First-principles data

Task: estimate the DFT-PBE result for Li2TaAsO6 [R3] (+2.4% biaxial strain in the (0001) plane, other dimensions held).
Answer: strain-induced change in total energy 11.05 meV per atom and mean in-plane stress σ∥ (positive = tensile) 7.084 GPa

Task: estimate the DFT-PBEsol result for rhombohedral Pd3In2PCl [R3m, #160].
Answer: length of lattice vector a 5.711 Å, lattice constant c 13.83 Å, mass density 7.850 g/cm^3, mean nearest-neighbour distance 2.442 Å, d_min(Pd–first shell) 2.262 Å and maximum first-shell bond length around palladium 2.871 Å

Task: estimate the DFT-PBEsol result for orthorhombic Ag4Cu3Sn3 [Amm2, #38] (at 10 GPa).
Answer: length of lattice vector a 4.575 Å, lattice constant b 2.936 Å, lattice constant c 23.98 Å, mass density 10.08 g/cm^3, mean nearest-neighbour distance 2.699 Å and mean bond length between the Sn site and its 12 nearest neighbours 2.870 Å

Q: What does PET-OMat-S (machine-learned potential) give for monoclinic ordered In0.25Al0.75N [Pm, #6] (+4.5% biaxial strain in the (001) plane)?
A: The strain-induced change in total energy is 47.25 meV per atom and the mean in-plane stress σ∥ (positive = tensile) is 13.46 GPa.